| Compound | Case | Functional | Remark | Harmonic wavenumber [cm-1] |
|---|---|---|---|---|
| (101) surface of α-cristobalite SiO$_{2}$ with 4.9 Q³ silanols/nm² | loss peak (mostly the O-H stretch of hydrogen-bonded OH bonded to Si) in the infrared difference spectrum (after less before, reacting groups only, field normal to the surface, 20 cm-1 line width) of the step O-HfCl3* + tBuOH → O-HfCl2(OtBu)* + HCl (earlier: HfCl4 binds at O-H and loses Cl as HCl), 1.6 nm² supercell | r2SCAN+rVV10 | such values missed their lab check in r2SCAN+rVV10; the product may have lower forms | 3634 |